* TiSiC2 (P3m1, #156), Al_{Si} defect, site fraction 1/9: DFT (PBEsol) substitutional energy 1.1 eV
* Hf2NbPd9 (P4/mmm, #123), Zr_{Hf} defect, site fraction 1/4: r2SCAN meta-GGA substitutional energy 0.2 eV
* CsNa2Bi (P-3m1, #164), Te_{Bi} defect, site fraction 1/8: DFT (PBEsol) substitutional energy -1.0 eV
* LaSc3Zn4 (P4/mmm), Mg substituting for Sc (site 2 of 3), 1 in 12: HSE06 hybrid DFT (remark: doubtful: it includes the strain energy of another functional's geometry) substitutional energy 0.2 eV
* SnGe2Si5 (Pmm2), As substituting for Ge (site 2 of 2), 1 in 8: MS-PBEl (remark: doubtful: it includes the strain energy of another functional's geometry) substitutional energy 0.6 eV
* PdRhSe3 (R-3, #148), Sc_{Rh} defect, site fraction 1/6: r2SCAN+SOC (remark: doubtful: it includes the strain energy of another functional's geometry) substitutional energy -2.7 eV
* SrMgPt2Zn (I-4m2, #119), Y_{Sr} defect, site fraction 1/5: WC (remark: doubtful: it includes the strain energy of another functional's geometry) substitutional energy -0.4 eV
* CsBeCuS2 (Cmme), Mg substituting for Be, 1 in 8: PET-OMat-S (machine-learned potential) substitutional energy -0.7 eV
* CsLi2BiBr6 (R-3, #148), Na_{Li} defect, site fraction 1/6: PET-OMat-S (machine-learned potential) substitutional energy 0.0 eV
* beta-Li3TaO4 (C2/c), Se substituting for O (site 4 of 4), 1 in 16: MACE-MPA-0 (machine-learned potential) substitutional energy 5.3 eV
* Ba2ZrTiO6 (Fm-3m, #225), Sb_{Ti} defect, site fraction 1/4: r2SCAN+rVV10 substitutional energy 6.4 eV
* hexagonal trinickel nitride, Zn_{Ni} defect, site fraction 1/18: BEEF-vdW (remark: doubtful: it includes the strain energy of another functional's geometry) substitutional energy 0.2 eV
* Ir5Ge7 (I4mm), Fe substituting for Ir (5-fold site), 1 in 15: DFT (PBEsol) substitutional energy 0.5 eV
* Ba2TiFeO6 (Fm-3m), Zr substituting for Ti, 1 in 4: r2SCAN meta-GGA substitutional energy -1.1 eV
* Ti5ZnAl2 (C2/m), Sn substituting for Al, 1 in 8: PET-OMat-S (machine-learned potential) substitutional energy 0.3 eV
* Ga4SnSb2Te (I-42m, #121), I_{Te} defect, site fraction 1/4: SG4 (remark: doubtful: it includes the strain energy of another functional's geometry) substitutional energy 0.7 eV
* TaSn4S7Se3 (P3m1), In substituting for Sn (site 3 of 4), 1 in 12: DFT-LDA (remark: doubtful: it includes the strain energy of another functional's geometry) substitutional energy 0.2 eV
* Lu2MnSe4 (I4_1/amd, #141), Zr_{Lu} defect, site fraction 1/8: DFT (PBEsol) substitutional energy 1.3 eV
* hexagonal caesium tetrafluoroaluminate (P-62m, #189), Ga_{Al} defect, site fraction 1/6: r2SCAN meta-GGA substitutional energy 3.8 eV
* CaIn2Bi2 (P6_3/mmc, #194), Mg_{Ca} defect, site fraction 1/6: HSE06 hybrid DFT (remark: doubtful: it includes the strain energy of another functional's geometry) substitutional energy 1.9 eV
* Ba2Sc2O5 (Pbam, #55), Se_{O} defect (site 2 of 3), site fraction 1/20: r2SCAN meta-GGA substitutional energy 4.1 eV
* Ga3AlAs4 (P3m1, #156), Te_{As} defect (site 6 of 8), site fraction 1/24: WC (remark: doubtful: it includes the strain energy of another functional's geometry) substitutional energy 0.9 eV
* Mg2Zn6S7Se (Cm, #8), In_{Zn} defect (site 1 of 6), site fraction 1/12: vdW-DF-C09 (remark: doubtful: it includes the strain energy of another functional's geometry) substitutional energy 1.5 eV
* epsilon-Fe5Al8, Ti_{Fe} defect (12-fold site), site fraction 1/10: r2SCAN meta-GGA substitutional energy 0.0 eV
* LaPtAuAl5 (Imm2), Lu substituting for La, 1 in 4: MACE-MPA-0 (machine-learned potential) substitutional energy 0.7 eV
* MoRu4Ni3 (Pmm2), Fe substituting for Ru (next to 4 Mo, 4 Ni and 4 Ru), 1 in 16: DFT (PBEsol) substitutional energy 0.0 eV
* RbC2N2I3 (Pmmn, #59), Te_{I} defect (1-fold site), site fraction 1/12: r2SCAN+rVV10 (remark: doubtful: it includes the strain energy of another functional's geometry) substitutional energy 1.2 eV
* Sc2VNi9 (P4/mmm, #123), Zr_{V} defect, site fraction 1/4: GAM (remark: doubtful: it includes the strain energy of another functional's geometry) substitutional energy -0.6 eV
* Zr2AgIn (P4/mmm, #123), Cu_{Ag} defect, site fraction 1/8: DFT (PBEsol) substitutional energy 0.1 eV
* Ba2LaTaO6 (R-3, #148), Hf_{La} defect, site fraction 1/4: r2SCAN meta-GGA substitutional energy 0.9 eV
* La2Pt4SnSi3 (C222, #21), Ge_{Si} defect (5-fold site), site fraction 1/9: r2SCAN+rVV10 substitutional energy 0.3 eV
* MoAl5 (R-3c, #167), As_{Al} defect (next to 9 Al and 3 Mo), site fraction 1/40: r2SCAN meta-GGA substitutional energy 1.2 eV